Simulation summary

When the point defect Si_As (6-fold site) in a sheet of As₂Se₃ (12.5% Si substitution) is calculated with DFT (r2SCAN) (remark: doubtful), the WF is 4.5 eV.

We ran vdW-DF3-opt1 on a sheet of MoSeTe [P6₃mc] (4-layer slab) (remark: doubtful) and found that its WF is 5.7 eV.

When a (010) slab of Sr₂Ag₂In [C2/c] (6.1 Å thick layer) is calculated with hybrid DFT (HSE06), the WF is 2.8 eV.

We ran GAM on the (101) surface of Ti4TaRu5 [P4/mmm] (12.0 Å film) and found that its WF is 3.6 eV.

We ran hybrid DFT (HSE06) on a (010) slab of RuRh₂Co₂Al₅ [Cm] (6.2 Å thick layer) and found that its WF is 4.7 eV.

We ran HSE12s on a (100) slab of ScNi₂Al₂ [P4/nmm] (5.7 Å thick layer) and found that its WF is 4.2 eV.

When a (101) slab of LaNi₄Zn₂ [I4/mmm] (11.7 Å thick layer) is calculated with DFT (PBEsol), the WF is 4.6 eV.

When a (100) slab of HfPtNiZn [I-4m2] (7.9 Å thick layer) is calculated with DFT (r2SCAN), the WF is 4.4 eV.

We ran r2SCAN+SOC on a (110) slab of Ag₂Cu₃Al [P2/m] (9.4 Å thick layer) and found that its WF is 4.5 eV.

When a (110) slab of MnAl [Pm-3m] (6.2 Å thick layer) is calculated with optB86b-vdW, the WF is 4.8 eV.

We ran r2SCAN+rVV10 on a (100) slab of TiAl₂ [Pmmn] (7.7 Å thick layer) and found that its WF is 3.8 eV.

We ran hybrid DFT (HSE06) on a (101) slab of Ag₄Sn [I4/m] (10.6 Å thick layer) (remark: doubtful) and found that its WF is 4.0 eV.

When a (100) film of HfTa₂Al₂ (roughly 11 angstroms thick, using the ordered phase's crystallographic axes, outermost aluminum atoms replaced by gallium) is calculated with DFT (r2SCAN), the WF is 4.2 eV.

When a (001) film of MgRhZn (thickness ≈ 14 Å, indices referred to the ordered cell) is calculated with DFT (r2SCAN), the WF is 3.8 eV.

When a (100) slab of LaFeSi₂ [Cmcm] (4.1 Å thick layer) is calculated with DFT (r2SCAN), the WF is 3.3 eV.

When a (110) slab of NbMo₃ [Fm-3m] (11.2 Å thick layer) is calculated with HSE12s, the WF is 4.5 eV.

We ran DFT (PBEsol) on a (100) film of Ti₃GaAl₂ (~8 Å slab cut parallel to the {112} planes of the tetragonal parent structure) and found that its WF is 4.0 eV.

We ran DFT (r2SCAN) on the (010) surface of Sc5MoN6 [C2/m] (4.7 Å film) (remark: doubtful) and found that its WF is 2.3 eV.

We ran DFT (PBEsol) on a (010) slab of MnTiVS₄ [Cm] (4.9 Å thick layer) and found that its WF is 5.1 eV.

When a (110) slab of VRuRhZn [F-43m] (6.3 Å thick layer) is calculated with hybrid DFT (HSE06), the WF is 4.5 eV.

We ran r2SCAN+SOC on a (010) slab of CaYPt₂ [Amm2] (9.6 Å thick layer) and found that its WF is 3.4 eV.

We ran DFT (r2SCAN) on the (100) surface of CeAu4Zn2 [I4/mmm] (10.4 Å film) and found that its WF is 4.6 eV.

When a sheet of Nb2WS4Se2 [Cm] (1 layer) is calculated with DFT (LDA) (remark: doubtful), the WF is 6.1 eV.

When a (110) slab of MgY₂Sc [P4/mmm] (5.0 Å thick layer) is calculated with optPBE-vdW, the WF is 3.1 eV.

When a sheet of SnMoSe₄ [Cm] (2-layer slab) is calculated with r2SCAN+rVV10, the WF is 5.6 eV.

We ran BEEF-vdW on a (100) slab of Ca₂Pt₂In [C2/c] (14.5 Å thick layer) and found that its WF is 3.5 eV.

We ran DFT (PBEsol) on the (110) surface of IrPtNi3Al5 [P4mm] (4.1 Å film) and found that its WF is 4.9 eV.

When a (110) slab of Pt₄Cu [I4/m] (12.9 Å thick layer) is calculated with MS-B86bl, the WF is 5.2 eV.

We ran DFT (r2SCAN) on a (110) slab of PdAuIn₂ [Fm-3m] (11.7 Å thick layer) and found that its WF is 4.4 eV.

We ran DFT (r2SCAN) on a (100) film of NbFe4B2 (about 8 Å thick (on the ordered crystal's own axes)) (remark: doubtful) and found that its WF is 4.6 eV.

When the (101) surface of Ti2Ni [I4/mcm] (13.2 Å film) is calculated with BEEF-vdW, the WF is 3.9 eV.

When a (010) slab of ZrNbNiP [P2₁/m] (5.3 Å thick layer) is calculated with r2SCAN+rVV10, the WF is 3.7 eV.